tetragonal MgV2O4 (space group I4_1/a) | r²SCAN+U | heat capacity per unit mass at constant volume and 298 K 0.671 J g⁻¹ K⁻¹
ZnSiAsP (space group Cc) | DFT (r2SCAN) | maximum thickness-shear electromechanical coupling coefficient k² 0.1 % | thin-film piezo coefficient e31f (max.) 0.13 C/m² | maximum piezoelectric energy-harvesting figure of merit (FOM) 0.2 GPa
LaY5N6 (space group C2/m) | DFT (r2SCAN) | optical dielectric constant 10.1 | ε_ion 262 | index of refraction 3.17 | birefringence 0.030 | reflectivity below the band gap 0.271 | electronic polarizability volume 33.0 Å³ per formula unit
AgMn2InTe4 (space group I-42m) | r²SCAN+rVV10 | vibrational contribution to the free energy at 50 K 20 meV per atom | vibrational contribution to the free energy at 100 K 12 meV per atom | vibrational contribution to the free energy at 200 K -18 meV per atom | vibrational contribution to the free energy at 298 K -59 meV per atom | vibrational contribution to the free energy at 600 K -229 meV per atom | vibrational contribution to the free energy at 1000 K -515 meV per atom